DFT results

α-cristobalite SiO2(101) with 2.4 OSiMe3 and 2.4 OH per nm², N atom (in a molecule with no bond to the surface; bonded to C and N; accepting an H bond from O) of intact adsorbed 1,2,4-triazole, coverage 0.61 per nm² by r²SCAN on r²SCAN+rVV10 geometries (remark: one of several forms of this termination) -> N Bader charge (ground state) -0.75 e, final-state Bader charge of N, including the core-hole charge -0.76 e, increase in the adsorbate's Bader electron population with the core hole (an overestimate of the charge transfer) 0.12
a-InGaO (In:Ga = 1:2), O atom (bonded to 3 Ga at 1.83 to 2.04 Å), non-defective cell, melt-quench realization 8 by HSE06 on r²SCAN geometries (remark: such values missed their lab check; a learned potential made the glass) -> nuclear quadrupole coupling constant C_Q of ¹⁷O 5.04 MHz
bare Ru(0001), band of the bend of CH bonded to two C and Ru (the 2nd highest in wavenumber of 6 such; one mode per cell) at the reacting site after the step RuCp2 → C10H9Ru* + H* (RuCp2 dissociates at a C-H bond of a ring), 1.0 nm² cell by rev-vdW-DF2 (remark: such values missed their lab check in r2SCAN+rVV10; the product may have lower forms) -> harmonic frequency 1235 cm⁻¹
4H-silicon carbide [P63mc], complex of fluorine substituting for carbon and beryllium substituting for silicon, 4H polytype, charge +1, on the C site with 4 Si at 1.89 Å and the Si site with 4 C at 1.89 to 1.90 Å, atom: F with 2 Si at 1.91 to 1.92 Å, part of the defect by PBEsol ΔSCF on r²SCAN geometries (remark: such values missed their lab check, which had only other elements) -> F 1s core-level shift with respect to F_C in the +1 charge state 0.20 eV
a-InGaO (In:Ga = 2:1), O atom (bonded to 2 In and 1 Ga at 1.86 to 2.12 Å), non-defective cell, melt-quench realization 7 by HSE06 on r²SCAN geometries (remark: such values missed their lab check; a learned potential made the glass) -> nuclear quadrupole coupling constant C_Q of ¹⁷O 4.42 MHz
interstitial N at the coincidence interface of NiAl(110) with N-terminated wurtzite AlN(000-1), one solute per 0.93 nm² of interface, lattice-matched at 8:11 surface cells with a 12.4° twist, mismatch strain of 3.7% and -2.7% taken up by AlN by DFT (r2SCAN) (remark: not checked against measurements; an idealized interface, with no sites tried inside the AlN; on the faces it's nearly two separate defects; the conductor would break within itself first) -> free-surface segregation energy (interstitial, bulk NiAl reference, solute on the NiAl fracture face, negative = binding) -2.13 eV
bare Nb(110) following bromine adsorption, 3.3 × 10¹⁴ cm⁻² Br added, reaction HBr(g) → Br(surface) + 1/2 H2(g), surface area of 0.92 nm² per cell by rev-vdW-DF2//r²SCAN+rVV10 (remark: r2SCAN+rVV10 missed its lab check) -> average reaction energy from zero to this coverage -2.78 eV
BAs (F-43m) with Te on 1.56% of the As sites (5.7×10²⁰ cm⁻³), periodic array of neutral dopants, at the undoped r2SCAN lattice, no spin-orbit coupling by DFT (r2SCAN) (remark: not checked against measurements) -> number of conduction electrons per impurity atom 1
Zn-site-doped ZnO (P63mc, [Re]/([Re]+[Zn]) = 2.78%, N_Re = 1.2×10²¹ cm⁻³), periodic charge-neutral dopants, lattice of the undoped crystal from r2SCAN, site point group 1, no spin-orbit coupling by TASK on r²SCAN geometries (remark: not checked against measurements; another form is close in energy, and other methods may prefer it) -> calculated mean energy of the minority-spin Re d level in the gap (above the valence band edge) 1.61 eV, calculated bottom of the minority-spin Re d level in the gap (above the valence band edge) 1.44 eV, calculated top of the minority-spin Re d level in the gap (above the valence band edge) 1.68 eV, filling of the minority-spin Re d level in the gap 100 %, share on Re of the minority-spin Re d level in the gap 28 %
amorphous InGaZnO4 with 6.9 OH groups/nm², surface Ga atom (bonded to 4 O, and to N of the adsorbate; 1.0 Å below the adsorbate-free surface's top heavy atom; one of 2 alike) beside intact adsorbed In(NMe2)3, coverage 0.86 × 10¹⁴ cm⁻² by HSE06 ΔSCF on r²SCAN+rVV10 geometries (remark: its lab check passed, but had no case like this; one small patch, and a learned potential made the glass; the surface is metastable, as it has a lower form; its calibration, in a metal, may not carry over) -> Ga 2p3/2 BE (vs. E_vac of the adsorbate-free surface, one-point calibration to experiment) 1122.11 eV
fluorinated (111) surface of cubic bixbyite In2O3, 3.4 F atoms/nm², ligand transfer F* + Hacac → acac* + HF, which hands acac to a top In atom (originally bonded to 3 O and 3 F), surface area of 1.78 nm² per cell by r²SCAN+rVV10 (remark: the reagent may bind far more strongly at the surface's O) -> zero-point energy correction to the pre-reaction adsorption energy 0.03 eV
monoclinic zirconia [P21/c], palladium substituting for zirconium, M_tot = 2 μ_B at q = +2, M_tot = 1 μ_B at q = +1, metastable state at q = +1 by DFT (r2SCAN) (remark: the same atoms are lower as another defect; one charge would lose its carrier to a band; the host also self-traps holes; such energies were too low in their lab check) -> vertical optical transition energy for hole ionization at q = +2 0.45 eV
the reaction Ni(iPr-dad)2* → Ni(CH3CH(CH3)NCHCHNC(CH3)CH3)(iPr-dad)* + H* on Ni/Si-terminated NiSi(111) precovered with 1.3 N(CH3)2 per nm², 1.54 nm² cell, iPr-dad: 1,4-diisopropyl-1,4-diazabutadiene by r²SCAN+rVV10//rev-vdW-DF2 (remark: the same calculation in rev-vdW-DF2 missed its lab check on clean surfaces' barriers) -> ETS − EIS, with the adsorbed reactant as initial state 0.68 eV, change in transition-state energy from the clean surface, with both energies relative to the gas 0.67 eV
a Si vacancy near the interface of Al2O3 on 4H-SiC(0001), 4.0 Å into the 4H-SiC from interface 2, the C face, (000-1), of 4H-SiC against Al2O3, at a site bonded to 4 C by hybrid DFT (HSE06) (remark: one site in one model; the defect moves or rebonds away from this site; includes a wider rearrangement of the stack; involves a charge that breaks a bond of the interface's own; not converged with the cell's size; this method missed its lab check; includes rebonding) -> offset ΔQ of the potential energy minima in the configuration coordinate diagram, +2/-2 19.7 amu^½ Å
cristobalite-like GeSe2 [I-42d], Ba on Ge's site by DD-RSH-CAM (remark: a charge may not be stable) -> transition level (+4/+2) above Ev 0.16 eV, transition level (+4/+2) below Ec 2.69 eV, double donor level (+2/+1) above Ev 0.77 eV, double donor level (+2/+1) below Ec 2.08 eV, donor level (+1/0) above Ev 0.92 eV, donor level (+1/0) below Ec 1.93 eV
clean AlN(10-10) slab, N atom (in C2H6N; bonded to 2 C, and to 2 Al of the surface) of reacted Ta(NMe2)5 (split into C8H24N4Ta (on Al and N) and C2H6N (on Al)), coverage 0.59 × 10¹⁴ cm⁻² by HSE06 ΔSCF on r²SCAN+rVV10 geometries (remark: its lab check passed, but had no case like this; other products may be lower) -> N 1s BE (vs. E_vac of the adsorbate-free surface, one-point calibration to experiment) 403.06 eV, N 1s BE shift from the substrate signal 1.94 eV